Computed values

At the r2SCAN level, an O vacancy with 2 of its neighboring O swapped for 2 N, near the a-SiO₂/a-InGaZnO₄ interface (0.3 Å into the amorphous SiO2 from interface 1) (remark: one site in one model; involves a charge at which two N have bonded as N2 or its anion; the defect moves or rebonds away from this site; includes a wider rearrangement of the stack; an unsure charge correction; the same calculation in HSE06 missed its lab check) shows a +4/0 trap level above the valence band edge of amorphous InGaZnO₄ of 1.18 eV.
According to HSE06, defect complex of an oxygen vacancy and an added selenium atom near the a-Al₂O₃/a-InGaZnO₄ heterointerface (0.2 Å into the amorphous InGaZnO4 from interface 1) (remark: one site in one model; one charge is only metastable; the glass itself may hold the carrier; includes a wider rearrangement of the stack; its depth differs with its charge; this method missed its lab check) has a +2/+1 trap level above the valence band edge of amorphous InGaZnO₄ of 2.78 eV.